w-AlN, H in an interstitial position paired with B replacing Al, charge state -1
functional: r2SCAN meta-GGA
remark: such values missed their lab check
initial-state N 1s binding-energy shift from the perfect crystal (mean over 2 atoms 1.8 Å from the defect's centre, the lower in value of 2 sorts there): -0.19 eV
initial-state N 1s binding-energy shift from the perfect crystal (one atom 1.8 Å from the defect's centre, the higher in value of 2 sorts there): -0.11 eV
initial-state N 1s binding-energy shift from the perfect crystal (one atom 2.6 Å from the defect's centre, the lower in value of 2 sorts there): -0.63 eV
initial-state N 1s binding-energy shift from the perfect crystal (mean over 2 atoms 2.6 Å from the defect's centre, the higher in value of 2 sorts there): -0.46 eV
initial-state N 1s binding-energy shift from the perfect crystal (one atom 3.5 Å from the defect's centre): -2.03 eV
initial-state N 1s binding-energy shift from the perfect crystal (one atom 3.8 Å from the defect's centre): -0.61 eV

wurtzite GaN (space group P63mc), Cl replacing N, charge state +2
functional: r2SCAN meta-GGA
remark: such values missed their lab check
initial-state N 1s binding-energy shift from the perfect crystal (mean over 4 atoms 3.2 Å from the defect's centre, the lower in value of 2 sorts there): 0.87 eV
initial-state N 1s binding-energy shift from the perfect crystal (mean over 5 atoms 3.2 Å from the defect's centre, the higher in value of 2 sorts there): 0.92 eV
initial-state N 1s binding-energy shift from the perfect crystal (mean over 3 atoms 3.3 Å from the defect's centre): 0.94 eV

sinoite (Si2N2O), Si-site vacancy paired with an O-site vacancy, charge state -2
functional: r2SCAN meta-GGA
remark: such values missed their lab check
initial-state N 1s binding-energy shift from the perfect crystal (one atom 2.2 Å from the defect's centre, the lower in value of 2 sorts there): -3.91 eV
initial-state N 1s binding-energy shift from the perfect crystal (one atom 2.2 Å from the defect's centre, the higher in value of 2 sorts there): -3.81 eV
initial-state N 1s binding-energy shift from the perfect crystal (one atom 2.3 Å from the defect's centre): -3.88 eV
initial-state N 1s binding-energy shift from the perfect crystal (one atom 3.3 Å from the defect's centre, the lower in value of 2 sorts there): -1.74 eV
initial-state N 1s binding-energy shift from the perfect crystal (mean over 2 atoms 3.3 Å from the defect's centre, the higher in value of 2 sorts there): 0.23 eV
initial-state N 1s binding-energy shift from the perfect crystal (one atom 3.5 Å from the defect's centre, the lower in value of 2 sorts there): -1.89 eV

β-Si3N4, N-site vacancy paired with Ge replacing Si, N site (3 × Si, 1.73–1.74 Å), q = +1
functional: r2SCAN meta-GGA
remark: such values missed their lab check
initial-state N 1s binding-energy shift from the perfect crystal (one atom 3.5 Å from the defect's centre, the lower in value of 2 sorts there): 0.66 eV
initial-state N 1s binding-energy shift from the perfect crystal (one atom 3.5 Å from the defect's centre, the higher in value of 2 sorts there): 0.80 eV
initial-state N 1s binding-energy shift from the perfect crystal (one atom 5.0 Å from the defect's centre): 2.06 eV

BN (space group F-43m), vacancy of N, charge -1
functional: r2SCAN meta-GGA
remark: such values missed their lab check
initial-state N 1s binding-energy shift from the perfect crystal (mean over 4 atoms 2.5 Å from the defect's centre): -0.74 eV
initial-state N 1s binding-energy shift from the perfect crystal (mean over 8 atoms 2.6 Å from the defect's centre): -0.78 eV